{"formula": "antiparallel bilayer of boron phosphide on WS2 sliding from AbA Ba to AbA Cb stacking", "case": "anion positions in capital letters, lowest plane first, strained to remove the lattice mismatch", "xc": "optB86b-vdW", "remark": "not checked against measurements", "peak interlayer shear stress (out of AbA Cb stacking) [MPa]": 585}
{"formula": "HfS2-supported HfSSe layer (Se-Hf-S bottom to top) under the AbC AcB → AbC BaC sliding transition", "case": "anion positions in capital letters, lowest plane first, strained to remove the lattice mismatch", "xc": "LDA", "remark": "not checked against measurements", "peak interlayer shear stress out of AbC AcB stacking [MPa]": 281}
{"formula": "bilayer of GaSe-type GaInSe2 (Se-In-Ga-Se from the bottom) on GaSe-type GaInSe2 (Se-Ga-In-Se from the bottom) sliding from AbbA BccB to AbbA CaaC stacking", "case": "stacking listed bottom to top, anions in uppercase", "xc": "r²SCAN+rVV10", "remark": "not checked against measurements; the shear stress is rough", "interlayer shear strength [MPa]": 248}
{"formula": "a bilayer of PtSSe (Se-Pt-S from the bottom) on PtS2 sliding from AbC AcB to AbC BaC stacking", "case": "sites lettered from the bottom, anions in capitals, strained to a common lattice", "xc": "LDA", "remark": "not checked against measurements", "peak interlayer shear stress out of AbC AcB stacking [MPa]": 858}
{"formula": "2L-SnS2 (antiparallel, AbC AcB → AbC BaC sliding)", "case": "with +4% biaxial strain applied, stacking notation starts at the bottom, capitals mark anions", "xc": "rev-vdW-DF2", "remark": "not checked against measurements", "interlayer shear strength [MPa]": 473}